Computed values

At the TASK level, a (110) surface slab of Al2NiIr2Ru3 (about 8 Å thick (on the ordered crystal's own axes)) shows a computed bandgap energy of 0.00 eV.

According to optB86b-vdW, NiPt2 (space group I4/mmm, #139) has a net magnetic moment μ of 0.46 μB/atom.

According to DFT-HSE06, a neutral Cu-on-Al antisite in CuAl2O4 (space group Fd-3m) (28-atom cell) (remark: doubtful: the run may have ended in a false, metastable or unconverged electronic or spin state) has a total spin magnetic moment of the cell of 2 μB and a largest single-site spin moment (m_max) of 0.973 μB.

At the HSEsol level, TiPdTe4 (space group P-3m1) shows a D(E) averaged from about 0.4 eV below to about 0.4 eV above EF of 0.425 states/eV per atom.

At the DFT-HSE06 level, Cu at the Pt position (site 2 of 2) in orthorhombic Pt3Si (1 in 24) shows a D(E) averaged from about 0.4 eV below to about 0.4 eV above EF of 0.224 states/eV per atom.

According to SevenNet-l3i5 (machine-learned potential), a neutral Co-on-B antisite in Sc2Co6B (space group Fm-3m) (36-atom cell, from the pure elements) has a defect formation enthalpy ΔHf of 1.96 eV.

According to HSE12s, the (11-20) CuKSe surface (space group P63/mmc, #194) (8.2 Å film) has a conduction band minimum below the vacuum level of 2.14 eV.

According to DFT-r2SCAN, the (100) surface of Li4CuNCl2 (space group Immm) (3.6 Å film) has a conduction band minimum below the vacuum level of 2.61 eV.

At the DFT-PBEsol level, a (010) surface slab of Zn3CdMgTe5 (about 9 Å thick (on the ordered crystal's own axes), with S for the outermost Te) shows an E_vac − E_VBM of 5.49 eV.

At the HISS level, a neutral interstitial O atom in Ga7InBa2 (space group P-4m2, #115) (30-atom cell) shows a D(E) averaged from about 0.4 eV below to about 0.4 eV above EF of 0.201 states/eV per atom.

At the r2SCAN+D3(BJ) level, SnCdS2 (space group P4/mmm, #123) shows a D(E) averaged from about 0.4 eV below to about 0.4 eV above EF of 0.137 states/eV per atom.

According to optPBE-vdW, Ag2CuCo7 (space group Amm2, #38) has a D(E) averaged from about 0.4 eV below to about 0.4 eV above EF of 1.022 states/eV per atom, a spin polarisation near the Fermi level of -65.05 % and a largest single-site spin moment (m_max) of 1.706 μB.

At the DFT-HSE06 level, the (100) surface of AgSnBi (space group I4mm) (5.0 Å film) shows an E_vac − EF of 3.83 eV.

According to DFT-r2SCAN, the (100) CuAg8 surface (space group P-1, #2) (9.4 Å film) has an E_vac − EF of 4.14 eV.

According to DFT-HSE06, Sn2Pb3S2Se3 (space group R3m, #160) has a computed smallest direct gap of 0.341 eV.

According to DFT-r2SCAN, Rh3ScB4 (space group P63/m, #176) has a lattice parameter a of 7.689 Å and a c lattice constant of 3.290 Å.